First-principles data

Q: What does r2SCAN give for a neutral germanium-site vacancy in CdGeP2 chalcopyrite (Ge-rich) (remark: ends as P on Ge's site beside a vacancy of P)?
A: The net moment change is 0.0 μ_B.